compound; symmetry; case; functional; remark; result
barium strontium tin oxide (BaSr₂SnO); P4/mmm, #123; (1 0 0) slab, terminated by BaSrO over SrSn; r²SCAN+rVV10; -; work function 2.78 eV
zirconium zinc antimonide (Zr₅ZnSb₃); P6₃/mcm, #193; (0001) slab, terminated by ZrZn (out of Zr₂Zn) over Zr₃Sb₃ and, on the other side, terminated by Zr (out of Zr₂Zn) over Zr₃Sb₃; r²SCAN; -; "mean specific surface energy 1.51 J/m2; average tensile surface stress (τ11 + τ22)/2 1.8 N/m"
alpha-mercury sulfide; -; Ni incorporated on the Hg sublattice; HSE06; -; "(0/-) thermodynamic transition level above the valence band edge 1.89 eV; (0/-) thermodynamic transition level below the conduction band edge 0.41 eV"
β-gallium oxide; C2/m, #12; pair made of Fe incorporated on the Ga sublattice and Zr incorporated on the Ga sublattice; HSE06; shallow levels aren't counted; "highest stable charge state q_max 1 e; lower limit of the stable charge-state range 0 e"
CaSnₓRh₁₋ₓO₃ (x = 0.25); Pnma, #62; random substitutional alloy; r²SCAN; -; formation energy -2.03 eV/atom
magnesium chromium rhodium boride (Mg₂CrRh₅B₂); P4/mbm, #127; (0 0 1) slab, terminated by half a plane of Mg₂CrB₂ over 5 Rh; r²SCAN; -; work function 3.80 eV
LaₓY₁₋ₓVO₄ (x = 0.25); I4₁/amd, #141; random substitutional alloy; r²SCAN; -; "average first-neighbour La–O interatomic distance 2.48 angstrom; average first-neighbour Y–O interatomic distance 2.38 angstrom"
ZnIn2SeTe3; I-4; random alloy; HSE06; -; calculated bandgap 1.62 eV